Calculated properties

Formula & Symmetry & Case & lab value & Method & Remark & net magnetic moment μ [μ_B/atom] \\
\hline
orthorhombic Mn$_3$CuAu$_2$Sn$_2$ intermetallic & #38 & - & - & vdW-DF-C09 & - & 1.18 \\
Ca2Co2O5 & Pbam & - & - & GGA-PBEsol & - & 0.50 \\
orthorhombic FeCoNi$_2$ intermetallic & #47 & with the lattice vectors of FeCoPt$_2$ & - & revPBE & - & 1.55 \\
CoAu2InSn & P3m1 & - & - & LDA (VWN) & - & 0.28 \\
orthorhombic CaMnBiBr (calcium manganese bismuth bromide) & #25 & - & - & GGA-PBEsol & not the ground state & 1.23 \\
Fe2Co4PbSi & R-3m & - & - & r²SCAN & - & 1.43 \\
trigonal Mn$_2$CoF$_9$ (manganese cobalt fluoride) & #164 & - & - & r²SCAN & - & 0.95 \\
orthorhombic NbVO$_4$ (niobium vanadium oxide) & #31 & under uniaxial strain of +0.75% in the [010] direction & - & GGA-PBEsol & - & 0.32 \\
GdZnTl & P63/mmc & +0.8% biaxial strain in the (0001) plane & - & GGA-PBEsol & - & 2.46 \\
LaAgV2O6 & P4/mmm & - & - & GGA-PBE & - & 0.20 \\
NaLaFeTaO6 & F-43m & - & - & GGA-PBEsol & - & 0.10 \\
monoclinic Cd$_2$MnZnTe$_4$ (cadmium manganese zinc telluride) & #8 & - & - & r²SCAN & - & 0.62 \\
MnZrO3 & R-3 & +1.6% uniaxial strain along [1-100], other dimensions held & - & GGA-PBE & - & 0.00 \\
LiNi6Al6 & P6/mmm & - & - & GGA-PBE & - & 0.00 \\
orthorhombic Rb$_2$VF$_5$ (rubidium vanadium fluoride) & #63 & - & - & PBE+U & - & 0.25 \\
orthorhombic PVO$_4$ & #65 & - & - & GGA-PBEsol & not the ground state & 0.21 \\
rhombohedral Fe$_7$O$_8$ (iron oxide) & #166 & - & - & r²SCAN & - & 0.30 \\
TiCoCuAl & Pmmm & on the lattice of TiCoPtAl & - & revPBE & - & 0.15 \\
trigonal FeRhNi$_2$ intermetallic & #156 & - & - & RPBE & - & 1.20 \\
hexagonal CrP (chromium phosphide) & #194 & with the lattice vectors of CrAs & - & GGA-PBE & - & 1.27 \\
orthorhombic Fe$_2$Pt$_3$Ni$_3$ intermetallic & #65 & under uniaxial strain of +3% in the [010] direction & - & revTPSS & - & 1.25 \\
tetragonal MnFe$_3$ intermetallic & #123 & - & - & rSCAN & - & 2.18 \\
Co3Pd3In2Sn2 & Pmm2 & - & - & PBE+rVV10L & - & 0.25 \\
monoclinic Sc$_3$MnBC$_3$ & #8 & - & - & GGA-PBE & - & 0.25 \\
rutile FeF$_2$ & - & [110], [001] shear strain component = +2.25% & FeF2 (amorphous): saturation moment per atom = 1.3 μB (film, approximate; saturated at high field, below 21 K, magnetization) & GGA-PBE & - & 0.00 \\
AgFeF4 & Cmmm & -1% uniaxial strain along [100] & - & GGA-PBEsol & - & 0.00 \\
zircon-type LuVO4 & I41/amd & - & - & PBE+U & - & 0.00 \\
trigonal Ba$_2$CrMnO$_6$ (barium chromium manganese oxide) & #164 & +1% (0001) biaxial strain & - & GGA-PBE & - & 0.37 \\
CsKFe4As4 & Cmmm & - & - & WC & - & 0.31 \\
monoclinic Tl$_2$FeNiO$_4$ (thallium iron nickel oxide) & #15 & - & - & PBE+U & - & 0.00 \\
perovskite KCoF$_3$ & #221 & with the lattice vectors of KCrF$_3$ & - & GGA-PBEsol & - & 0.60 \\
HfZr2VSe8 & P3m1 & - & - & rev-vdW-DF2 & - & 0.09 \\